Calculations on N_O (next to 1 Sn) in monoclinic calcium stannate (P21/c) (1 in 24) with DFT (LDA) yield a net spin magnetization integrated over the cell of 1 Bohr magnetons and a largest on-site spin moment of 0.890 Bohr magnetons.
Calculations on a neutral Pd vacancy (site 3 of 5) in NbFePd14 (P4/mmm) (32-atom cell) with DFT-r2SCAN yield an average outward breathing displacement of the defect's nearest neighbours of -0.024 Å and a max. displacement of host atoms of 0.038 Å.
Calculations on the (100) surface of LuInO3 (Pnma) (11.4 Å film) with r2SCAN+D4 yield a conduction band minimum below the vacuum level of 3.82 eV.
Calculations on Sn_P in trigonal InGaPSb (P3m1) (1 in 9) with DFT-HSE06 yield a theoretical largest gap near E_F of 0.540 eV and a theoretical energy gap between occupied and unoccupied states of 0.000 eV.
With DFT (LDA), we obtain for the (11-20) surface plane of trigonal Ga2Al2P3As (P3m1) (5.8 Å film) a theoretical E_gap of 1.05 eV.
Calculations on the (110) surface plane of orthorhombic Sr2OTe (Cmcm) (8.1 Å film) with HISS+SOC yield a theoretical min. direct gap of 3.033 eV.
Calculations on the (001) surface of Y2GaTe (Cmcm) (4.1 Å film) with PET-OMat-S (machine-learned potential) yield a surface formation energy of 0.89 J/m2.
Calculations on the (0001) surface plane of trigonal Cs2TaBr6 (P-3m1) (12.5 Å film) with DFT (LDA) (remark: doubtful: it includes the strain energy of another functional's geometry) yield a surface formation energy of 0.08 J/m2.
Calculations on the (010) surface of Tb2Mo3Si4 (P21/c) (10.2 Å film) with DFT-PBEsol yield an E_vac − E_F of 3.28 eV.
Calculations on a sheet of As2O3 (C2) (1 layer) with DFT (LDA) yield a conduction band minimum below the vacuum level of 2.19 eV.
With r2SCAN+D3(BJ), we obtain for Sb_Sn in trigonal TiSnSe4 (P-3m1) (1 in 6) an energy of substitution of 0.89 eV.
With DFT-HSE06, we obtain for V_Gd^0 in cubic CaGd2O4 (Fd-3m) (28-atom cell) a theoretical largest gap near E_F of 4.058 eV, a theoretical energy gap between occupied and unoccupied states of 0.000 eV, a net spin magnetization integrated over the cell of 46 Bohr magnetons and a largest on-site spin moment of 6.847 Bohr magnetons.
Calculations on the (100) surface plane of tetragonal Ag3Cu4 (I4/mmm) (4.2 Å film) with DFT-PBEsol yield a surface formation energy of 1.50 J/m2.
With DFT-HSE06, we obtain for trigonal Mg3Pd4Al2 (P-3m1) a theoretical E_gap of 0.00 eV.
Calculations on the (11-20) surface of Rb2YScS4 (P-3m1) (5.9 Å film) with DFT-HSE06 yield a conduction band minimum below the vacuum level of 1.95 eV.
Calculations on Ga_Sb^0 (site 5 of 5) in monoclinic Ga4AlSb5 (Cm) (30-atom cell) with DFT-PBEsol yield an average outward breathing displacement of the defect's nearest neighbours of -0.177 Å and a max. displacement of host atoms of 0.197 Å.